First-principles data

Cd4ZnTe5 [I-4m2, No. 119]; PET-OMAD-S (machine-learned potential); E_f: -0.38 eV/atom
HfMoGe4 [C2/m, No. 12]; DFT-LDA; E_f: -0.29 eV/atom
Ga5P2Sb3 [R3m]; GGA-PBEsol; E_f: -0.16 eV/atom
Mo4S7Te [R3m, No. 160]; DFT-LDA; E_f: -0.95 eV/atom
MgLiCuZn [F-43m, No. 216]; GGA-PBEsol; E_f: -0.04 eV/atom
HfNbAsP [P-6m2, No. 187]; MACE-MPA-0 (machine-learned potential); E_f: -0.94 eV/atom
WSn2S2Se4 [P3m1, No. 156]; r2SCAN+rVV10; E_f: -0.39 eV/atom
GaBPSb [I212121, No. 24]; PET-OMat-S+D3(BJ) (machine-learned potential); E_f: 0.04 eV/atom
YAgSeS [P3m1]; HSE; E_f: -1.49 eV/atom
YFClI [R3m]; r2SCAN+D3(BJ); E_f: -3.02 eV/atom
Cd2GeO4 [C2/m, No. 12]; rSCAN (remark: doubtful: it includes the strain energy of another functional's geometry); E_f: -1.43 eV/atom
Ca3Cu2Zn2P4 [P-3m1, No. 164]; DFT-LDA (remark: doubtful: it includes the strain energy of another functional's geometry); E_f: -0.84 eV/atom
LiCuAl2Te4 [I-4, No. 82]; DFT-LDA; E_f: -0.49 eV/atom
KTl3Br4 [Pm-3m]; PET-OMAD-S (machine-learned potential); E_f: -1.12 eV/atom
Al4Sb3As [P-43m]; revTPSS; E_f: -0.16 eV/atom
PbSnSeTe [P2/m, No. 10]; PET-OMat-S (machine-learned potential); E_f: -0.42 eV/atom